beta-PbF₂, (111) face, 17.0 Å slab; HSE06@PBE; CBM depth below vacuum 2.08 eV
Ga₂AlAs₃ (space group I4̄m2, #119); PBE; unit cell dimension a 4.072 Å; lattice constant c 17.26 Å
α-NaFeO2-type KBiS₂, Cl incorporated on the S sublattice, 1/14 substitution; PBE; unit cell dimension a 4.233 Å; lattice constant c 22.00 Å; avg. dopant–NN distance (6 neighbors) 3.168 Å; atomic volume change ΔΩ/Ω_0 2.255 %
CdZnSeTe (space group R3m, #160), (112̄0) face, 4.3 Å slab; PBE; IP 5.58 eV
HfVN₂ (space group P6̄m2, #187), neutral H interstitial, simulation box of 32 atoms; r²SCAN; maximum displacement of a host atom from its unrelaxed position 0.162 Å
CoNi₂Si₆ (space group Immm, #71), Cu incorporated on the Si sublattice (next to 2 Co and 2 Ni), 1/24 substitution; PBE (remark: doubtful: it includes the strain energy of another functional's geometry); substitution energy E_sub 0.71 eV
BeZn₂S₂Te (space group Imm2, #44), neutral vacancy on the Te sublattice, supercell size: 30 atoms, reference: pure elements; PET-MAD-S 1.6+D3(BJ) (machine-learned potential); formation energy 2.57 eV
YScIn₂N₄ (space group Cm, #8); PBE (remark: doubtful); static relative permittivity 51.3
CoNiAl2 (space group P4/mmm); PBE; mean atomic volume 11.9 Å3/atom
MgZnGe2O6 (space group C2/c); LDA (remark: doubtful); harmonic mean of the directional hole effective masses 2.286 m0
NbW₂Mo₃ (space group Cmm2, #35), (010) face, 6.8 Å slab; PBE; surface energy σ 2.94 J/m²
GeSb₂Te₄ (space group R3m, #160); HSE06; calculated E_g 0.42 eV
WMo₂ (space group I4/mmm, #139), (110) face, 11.1 Å slab; PBEsol; density of states within about 0.2 eV of the Fermi energy 0.756 states/eV per atom
RuNiGe₂ (space group P2₁/m, #11); PET-OMat-S (machine-learned potential); bulk modulus K 148 GPa
PtNiSi₂ (space group Pmn2₁, #31), (010) face, 10.8 Å slab; r²SCAN (remark: doubtful: it includes the strain energy of another functional's geometry); surface energy σ 1.92 J/m²
HfZrSSe₃ (space group Pm, #6); PBE+D3(BJ); G_H 26.74 GPa; VRH-averaged elastic modulus E 64.62 GPa